DFT results

Within HSE06, cesium rubidium calcium arsenide (CsRbCa2As2) (#99) is found to have a density of 3.409 g/cm³, a mean distance to the nearest neighbour of 3.199 Å, a lattice constant a of 5.178 Å, a lattice constant c of 8.144 Å and a mean distance from the As site to its 4 nearest neighbours of 2.978 Å.